Computed values

Compound, Space group, Case, Functional, Remark, Result
gas-phase dissociative ionization e⁻ + ZrCpF3 → ZrCpF2⁺ + F + 2 e⁻, -, -, ωB97M-V//ωB97X-D3(BJ), not checked against measurements, minimum energy thermochemically required for the reaction at 0 K 13.20 eV
bare W(110) vs. a-SiO₂ (4.1 OH/nm²), -, "initial uptake of (cyclopentadienyl)trimethoxohafnium after the inhibitor bis(dimethylamino)dimethylsilane (100 Pa; a layer with a one-molecule gap in each cell wherever it stays), precursor at 10 Pa", transition-state theory on r2SCAN+rVV10 (no better than guessing on published processes), "this method missed its lab check on sticking probabilities; first steps on ideal surfaces, not a film's selectivity; one patch of a glass that a learned potential made; the slab has a lower form; this approach missed its lab check on selectivity; uptake on SiO2 is rough; uptake on W(110) may be too high", log10[uptake rate on W(110) / uptake rate on SiO₂] at 150 °C 2.2; log10[uptake rate on W(110) / uptake rate on SiO₂] at 250 °C 3.6; log10[uptake rate on W(110) / uptake rate on SiO₂] at 350 °C 4.4
"amorphous Si3N4 with 4.3 NH2 and 4.3 NH per nm², carrying the product of Mo(cht)(CO)3 → Mo(cht)(CO)2* + CO", -, "reaction Mo(cht)(CO)2* + H2 → MoH(CO)2(cht·H)*, 1.16 nm² cell", optB88-vdW//r2SCAN+rVV10, not checked against measurements; its edge-sharing tetrahedra may be unusually reactive; one patch of a glass that a learned potential made; the slab has a lower form, E(adsorbed products) − E(separated reactants) 0.46 eV
α-cristobalite SiO2(101) with 4.9 single silanols per nm², -, "etch step (*O)2SiF2 + HCl(g) + H2O(g) → (*O)SiClF2 + *OH + H2O(g) (HCl breaking the Si-O back bond, with H2O as the proton's relay; once the site has reacted with 1 HF), 1.63 nm² cell", ωB97M-V//r2SCAN+rVV10, not checked against measurements; a better way to the gas may need less, E_des of the gaseous product 0.59 eV
"GaN(000-1)-(2×2)-Ga_ad, clean surface", -, "reaction H2(g) → H* + H* (dissociative adsorption; H goes to the N rest atom and H to the Ga adatom) at an adatom and the nearest rest atom (bare Ga and bare N), 1.05 nm² cell", r2SCAN+rVV10, this method missed its lab check on barriers, activation energy from the adsorbed state 0.30 eV; E_TS − E(separated reactants) 0.20 eV; barrier for the reverse reaction 3.07 eV
Ti(NH₂)(HI)I₃ on N/Ti-terminated TiN(100), -, -, rev-vdW-DF2, "a pose with a barely broken bond is lower; some starts fell apart, so it may be short-lived", d(Ti–N) in the adsorbate 2.04 angstrom; d(N–H) in the adsorbate 1.03 angstrom
HN(CH₃)₂* → N(CH₃)₂* + H* on the Mo/N-terminated β-Mo₂N(001) surface, -, -, r2SCAN+rVV10//rev-vdW-DF2, the same calculation in rev-vdW-DF2 missed its lab check, energy barrier for the surface reaction from the adsorbed initial state 1.09 eV; E_TS relative to the gas-phase reactant -0.54 eV
Rb2Au3Tl, Pmma, "r2SCAN structure, axes a < b < c", r2SCAN + Boltzmann transport with a constant mean free path, "this method missed its lab check; the mean Hall coefficient's sign depends on the scattering that is assumed; the bands' parts of the mean Hall coefficient nearly cancel, so unequal scattering could change even its sign; so anisotropic that a polycrystal's value can lie far from the mean", "295 K ordinary Hall coeff. (low field, B along a, − for electrons, + for holes) -129 ×10⁻¹⁰ m³/C; ordinary low-field Hall coefficient R_H for B ∥ b at 295 K (negative for electrons) 64.2 ×10⁻¹⁰ m³/C; low-field ordinary Hall coeff. (295 K, B ∥ c, n-type negative) 35.4 ×10⁻¹⁰ m³/C; low-field ordinary Hall constant at 295 K, averaged over field directions (positive if hole-like) -9.73 ×10⁻¹⁰ m³/C"
dissociation of adsorbed Cu(CH₃C(O)CHC(CH₂)O)(acac) into Cu(acac)* and CH₃C(O)CHC(CH₂)O* on Cu(111), -, acac: acetylacetonate, r2SCAN+rVV10//rev-vdW-DF2, this method puts whole depositions too far uphill, energy of reaction with all species adsorbed separately 0.26 eV
gas-phase reaction Co(CO)4 → Co(CO)3 + CO, -, -, a collision-limit estimate on ωB97M-V//PBE0-D3(BJ), "not checked against measurements; unsure, as CCSD(T) disagrees", log10 of the upper-bound first-order rate constant (s⁻¹) in the high-pressure limit at 200 °C 6.2; log10 of the upper-bound first-order rate constant (s⁻¹) in the high-pressure limit at 300 °C 8.2; log10 of the upper-bound first-order rate constant (s⁻¹) in the high-pressure limit at 400 °C 9.6
"one H₂S molecule on free-standing nanoporous graphene (one C6 ring removed, 6 pore-edge C atoms replaced by N)", -, -, rev-vdW-DF2 on r2SCAN+rVV10 geometries, "r2SCAN+rVV10 missed its lab check on the few such cases measured; assumes that the spin changes freely; the molecule can also react with the sheet; partly strain, at r2SCAN+rVV10's lattice constant", barrier to pass through the sheet from its deepest physisorption well 1.17 eV
"Rh(111) surface, no adsorbates or surface termination groups", -, "reaction Br* + H* → HBr (ligand's removal by adsorbed hydrogen; following HBr → Br* + H*), 0.99 nm² cell", r2SCAN+rVV10, r2SCAN+rVV10's magnetism here may be an artefact; the saddle covers only part of the step, Bader charge of the reacting Br atom at the transition state -0.30 e; Bader charge of the reacting H atom at the transition state -0.19 e
elementary step SiCl₃I* → SiCl₃* + I* on the Ni-terminated (100) surface of δ-Ni₂Si (axes b < a < c), -, -, harmonic transition-state theory on rev-vdW-DF2, this method missed its lab check on barriers, "log10 k_f(200 °C) in s⁻¹ 9.0; log10 k_f(300 °C) in s⁻¹ 9.7; log10 k_f(400 °C) in s⁻¹ 10.2; lg(k_rev/s⁻¹) at 300 °C, site-normalised, unit coverages -4.9; log10 of the reactive sticking coefficient at 300 °C 0.0"
amorphous gallium-zinc oxide (1:5 Ga:Zn), -, "O atom (bonded to 2 Ga and 1 Zn; 3.72 Å from the defect) at an O vacancy (charge +2; the missing O was bonded to 4 Zn; nearest metals Zn at 2.3 Å, Zn at 2.7 Å, Zn at 2.8 Å, Zn at 3.4 Å and Zn at 3.7 Å)", HSE06 on r2SCAN geometries, such values missed their lab check; a learned potential made the glass, ¹⁷O C_Q 5.40 MHz
"amorphous Si₂N₂O slab bearing NH₂ (1.7 nm⁻²), OH (3.4 nm⁻²) and NH (3.4 nm⁻²)", -, "reaction BuSH → SBu* + H* (by S-H scission, opening one of the surface's Si-N bonds; BuSH = butanethiol), 1.18 nm² cell", HSE06-D3(BJ)//r2SCAN+rVV10, r2SCAN+rVV10 missed its lab check on barriers; its edge-sharing tetrahedra may be unusually reactive; one patch of a glass that a learned potential made; the slab has a lower form, activation barrier from the adsorbed state 1.47 eV; energy of the transition state with respect to the separated reactants 0.67 eV
clean alpha-Al₂O₃ (0001), -, "band of the antisymmetric C-H stretch of CH3 bonded to Si (the lower in wavenumber of 2 such; 2 modes per cell) at the reacting site after the step SiMe3(NMe2) → SiMe3* + NMe2*, 1.4 nm² cell", rev-vdW-DF2, the product may have lower forms, mean length of the bonds involved in the stretch 1.104 angstrom
"In-Ga-Zn oxide (amorphous, 10:1:1 metal atomic ratio)", -, "In atom (bonded to 6 O; 2.79 Å from the defect) at an O vacancy holding two H (charge +2; as one H on metal and a hydroxyl; the missing O was bonded to 4 In; nearest metals In at 2.1 Å, In at 2.2 Å, In at 2.3 Å, In at 2.3 Å and In at 3.4 Å)", DFT (r2SCAN), "such values missed their lab check, which had only other elements; a learned potential made the glass; the sign means little, as η is near 1", ¹¹⁵In C_Q 105 MHz; quadrupolar asymmetry 0.91
Al(C2H5)Cl adsorbed on Al-terminated θ-CuAl2(001), -, -, rev-vdW-DF2, -, "Bader net charge Q_ads 0.05 e; adsorbate-induced work function change, one adsorbate per 1.46 nm² 0.14 eV; highest-frequency harmonic mode of the adsorbate 2973 1/cm"
an isolated pair of neutral Fe atoms, -, "lowest electronic state found, head-on collision, by centre-of-mass energy", scalar-relativistic Hartree-Fock, not checked against measurements, closest-approach distance at 3000 eV 0.3601 angstrom
cubic AlMo₃, "Pm-3n, No. 223", Al-on-Mo antisite defect (Al_Mo), PBEsol + dilute-defect thermodynamics, not checked against measurements, effective defect formation energy in the stoichiometric compound at low temperature 1.36 eV
reaction MoO2(acac)2* + H* → MoO2(acac)* + Hacac* on Mo(110), -, "Hacac: acetylacetone (enol), acac: acetylacetonate", rev-vdW-DF2, "this method missed its lab check; the saddle is only one stage's, and another may be higher; DFT didn't follow the whole path", activation energy relative to the separately adsorbed reactants 1.73 eV
diamond-cubic Ge, Fd-3m, "vacancy of Ge next to interstitial F, net spin 0 μB at charge +1 and 1 μB at charge 0", HSE06 + one-dimensional multiphonon theory, "the carrier changes its orbital on the way; from an extrapolated curve; other routes probably dominate; such values missed their lab check badly, and real capture can be far faster", "σ_n(T = 300 K) for direct multiphonon capture of an electron at a defect of charge +1 4.9e-22 cm²; σ_n(T = 450 K) for direct multiphonon capture of an electron at a defect of charge +1 6.5e-20 cm²; direct multiphonon electron capture coefficient at 300 K for the defect in charge state +1 1.2e-14 cm³/s; activation energy of the electron capture cross-section near 300 K, charge state +1 0.34 eV"
gas-phase dissociative electron attachment e⁻ + MoCl3(OEt) → MoCl3 + OEt⁻, -, -, PBE0-D3(BJ)//ωB97X-D3(BJ), not checked against measurements, minimum energy thermochemically required for the reaction at 0 K 1.73 eV
HCN* → CH* + N* on Si-terminated TiSi(210) (b < c < a), -, -, harmonic transition-state theory on rev-vdW-DF2, this method missed its lab check on barriers, "log10 k_f(200 °C) in s⁻¹ 4.1; log10 k_f(300 °C) in s⁻¹ 5.7; log10 k_f(400 °C) in s⁻¹ 6.8; lg(k_rev/s⁻¹) at 300 °C, site-normalised, unit coverages 0.0; log10 of the reactive sticking coefficient at 300 °C 0.0"
electron-impact cracking of GeH₃I gas to GeH₃⁺ + I + 2e⁻, -, -, B2GP-PLYP-D3(BJ)//ωB97X-D3(BJ), not checked against measurements, minimum energy thermochemically required for the reaction at 0 K 10.75 eV
monoclinic Al₃YN₄, "Cm, No. 8", "P-for-N substitution (P_N), an ordered alloy, on the 2a site with 4 Al neighbours at a mean 2.02 Å, with chemical potentials relative to the elements of 0 eV for P and 0 eV for N", r2SCAN with HSE06 band edges, not converged with the cell's size; not checked against measurements, formation energy at the VBM for charge state -1 5.25 eV
indium(III) antimonide (InSb), -, "As-for-In substitution (As_In), in the growth that favours it most, with chemical potentials relative to the elements of -0.32 eV for As and -0.41 eV for In", r2SCAN+rVV10 with HSE06 band edges, an unsure finite-size correction; a lower state may be missing; not checked against measurements, formation energy at the VBM for charge state +2 1.25 eV; formation energy at the VBM for charge state +1 1.26 eV; formation energy for E_F in the middle of the band gap 1.44 eV
amorphous In-Ga oxide (In:Ga = 3:1), -, "O atom (neighbours In at 2.09 Å (which has 6 O), In at 2.12 Å (6 O), In at 2.18 Å (6 O), In at 2.31 Å (5 O)), defect-free, quenched sample 1, 1 eV broadening, energy scale calibrated to ZnO's measured peak", r2SCAN with half a core hole, such values missed their lab check; a learned potential made the glass, oxygen K-edge XAS onset (0.25 Mb cross-section threshold) 531.86 eV; O K-edge absorption centroid position in the 528–548 eV window 538.57 eV; position of the 1st of 2 absorption peaks at the O K edge 533.8 eV; absorption peak position E_peak at the O K edge (peak 2 of 2) 538.6 eV
"m-Hf₀.₅Zr₀.₅O₂ (-101) slab in vacuum (P21/c, 4 cation layers)", -, "Hf and Zr in alternate planes, bare", r2SCAN+rVV10, "not checked against measurements; the film left that phase as it relaxed, and what it became depends on the search", slab energy in excess of the bulk crystal divided by the total area of both surfaces 1.630 J/m2; E_rel (reference: bulk monoclinic P21/c) 891.1 meV per cation; vacuum-level difference ΔE_vac between the two sides (absolute value) 0.00 eV
"Si–Os pair (neutral atoms, isolated)", -, lowest electronic state found, scalar-relativistic r2SCAN, -, HOMO energy at 0.25 Å -4.32 eV; HOMO energy at 0.3 Å -3.20 eV; HOMO energy at 0.35 Å -4.09 eV; HOMO energy at 0.4 Å -3.57 eV; HOMO energy at 0.45 Å -5.21 eV; HOMO energy at 0.5 Å -5.02 eV
intermediate in the aqueous cleavage of the Si-N bond of Si(OH)2-NH in the ring Si(OH)2NH(SiH2NH)3 (a cluster model of silicon nitride) by HF with H3O⁺, -, "3 further explicit waters, etchant at 1 mol/L, its parts already together, associative path; at this point: adduct", ωB97M-V/SMD//B3LYP-D4, -, Wiberg bond index (WBI) for the Si-N bond to the departing group 0.51; intrinsic atomic orbital (IAO) charge on the Si center 1.86 e; IAO charge on the leaving N -0.97 e; Wiberg bond order of the new Si–F bond 0.48
wurtzite Al₀.₇₅Sc₀.₂₅N doped with Zn on 12.5% of cation sites and charge-compensated by vacancies on 4.17% of the N sites, -, "stress-free, one quasi-random Al30Sc12Zn6N46 cell", r2SCAN+rVV10, -, "mean Z*_⊥(Al), perpendicular to c 2.59 e; mean Born effective charge of aluminum parallel to the c axis 2.71 e; mean Z*_⊥(Zn), perpendicular to c 1.67 e; mean Born effective charge of zinc parallel to the c axis 2.01 e; mean Z*_⊥(Sc), perpendicular to c 3.00 e; mean Born effective charge of scandium parallel to the c axis 3.33 e"